Calculated properties

compound & symmetry & case & functional & refractive index at 589 nm & birefringence at 589 nm \\
\hline
F6InSc & R-3, rhombohedral & gap: HSE06, wavelength: 589, thickness: 500 & r2SCAN+rVV10 with independent particles and HSE06's gap, at 589 nm & 1.49 & 0.009 \\